DFT results

compound; symmetry; system; theory; result; measured
Sn3SeTe2; C2/m, no. 12; (010) surface plane, 13.1-Å-thick slab; hybrid DFT (HSE06); calculated minimum direct band gap 0.905 eV; -
α-SnO; P4/nmm, no. 129; free-standing 2D crystal, 3 layers thick; r2SCAN+rVV10; ionization energy 4.4 eV; SnO (P4/nmm): ionisation energy 4.65 eV (film, p-type, measured in air, photoelectron spectroscopy in air)